Simulation summary

orthorhombic HgAlSiO5H (space group Pnma) by r2SCAN => bulk modulus 138 GPa
Ti$_{3}$BO (space group P2$_{1}$/c) by r2SCAN => bulk modulus 203 GPa
Ni$_{4}$ScAs$_{2}$ (space group R$\bar{3}$m) by r2SCAN => bulk modulus 152 GPa
Na2W6N9 (space group P-62m) by r2SCAN => bulk modulus 185 GPa
AlFe$_{2}$Li (space group I4/mmm) by r2SCAN => bulk modulus 103 GPa
DyCsSeS (space group R3m) by r²SCAN+rVV10 => bulk modulus 45 GPa
SnMg$_{2}$SiP$_{4}$ (space group P1) by r²SCAN+rVV10 => bulk modulus 71 GPa
Bi$_{13}$In$_{13}$Rh (space group R3) by r²SCAN+rVV10 => bulk modulus 34 GPa
tetragonal Ga4In3TlN8 (space group P-4, tetragonal) by r2SCAN => bulk modulus 161 GPa
MoV$_{4}$Ni$_{2}$O$_{15}$ (space group C2/m) by r²SCAN+U+rVV10 => bulk modulus 91 GPa
IrWTe4 (space group Pmn21) by r²SCAN+rVV10 => bulk modulus 40 GPa
LuAl4 (space group Imma) by r2SCAN => bulk modulus 86 GPa
Bi$_{5}$Er$_{8}$Pb$_{3}$Te$_{24}$ (space group Cm) by r²SCAN+rVV10 => bulk modulus 29 GPa
Mn$_{7}$NiO$_{16}$ (space group P2/m) by r2SCAN => bulk modulus 246 GPa
rock-salt BaS by r2SCAN => bulk modulus 45 GPa [measured: bulk modulus = 55.1 GPa (powder, isothermal, pressure derivative assumed 5.5, static compression)]
Zr2SiAsSe2 (space group P-4m2) by r2SCAN => bulk modulus 95 GPa
AlCsTe$_{2}$ (space group C2/c) by r²SCAN+rVV10 => bulk modulus 14 GPa
rutile-type ZrO2 (space group P42/mnm) by r2SCAN => bulk modulus 213 GPa [measured: ZrO2 (phase not stated): bulk modulus = 212 GPa]
NaMg4Nb4WRu2 (space group P4/mmm) by r2SCAN => bulk modulus 72 GPa
W$_{18}$Ta$_{4}$AsP (space group P4mm) by r2SCAN => bulk modulus 268 GPa
GaSc$_{2}$ZnCuO$_{6}$ (space group P2$_{1}$/m) by r2SCAN => bulk modulus 159 GPa
SnIn$_{4}$Se$_{2}$S$_{6}$ (space group Cm) by r2SCAN => bulk modulus 55 GPa
Mg$_{2}$LiCsO$_{3}$ (space group Ama2) by r2SCAN => bulk modulus 73 GPa
TaHf$_{3}$C$_{4}$ (space group Pm$\bar{3}$m) by r2SCAN => bulk modulus 269 GPa
BaLi$_{2}$Si (space group Pmmn) by r²SCAN+rVV10 => bulk modulus 29 GPa
Mo$_{6}$LiNa$_{3}$Se$_{8}$ (space group P$\bar{1}$) by r2SCAN => bulk modulus 45 GPa
Mo$_{3}$Fe$_{2}$Cu$_{2}$O$_{12}$ (space group Pbcn) by r²SCAN+U => bulk modulus 66 GPa
TlIO$_{3}$ (space group R3m) by r2SCAN => bulk modulus 27 GPa
Y2Se3 (space group C2/m) by r2SCAN => bulk modulus 44 GPa
Pt$_{2}$Pd$_{2}$Ni (space group P4/mmm) by r2SCAN => bulk modulus 218 GPa
Al$_{3}$GeP$_{2}$ (space group I$\bar{4}$m2) by PBEsol => bulk modulus 75 GPa
Ir$_{4}$Ru$_{4}$LaSr$_{2}$CsSi$_{4}$As$_{4}$ (space group P4mm) by r2SCAN => bulk modulus 85 GPa